orthorhombic PbMoF5 in No. 38
functional: r2SCAN meta-GGA
net magnetic moment: 0.00 μB per atom

AuS2I in C2/m
functional: r2SCAN+D4
formation energy: 0.01 eV per atom

rhombohedral Li8Ga3 in No. 166
functional: r2SCAN meta-GGA
density: 2.54 g/cm³
energy above competing phases: 17 meV/atom
cohesive energy: 2.17 eV/atom
states at Fermi level: 0.36 per eV per atom

Ba2TaO3(BO3) in P-1
functional: r2SCAN meta-GGA
density: 6.10 g/cm³
energy above competing phases: 35 meV/atom
cohesive energy: 6.66 eV/atom

rhombohedral Li2Zr2CN2 in No. 166
functional: r2SCAN meta-GGA
calculated band gap: 0.15 eV

cubic KPaSe3 in No. 221
functional: r2SCAN+rVV10
net magnetic moment: 0.00 μB per atom

K3P in P63/mmc
functional: r2SCAN meta-GGA
formation energy: -0.35 eV per atom

monoclinic NaBC5 in No. 6
functional: r2SCAN meta-GGA
calculated least direct gap: 0.68 eV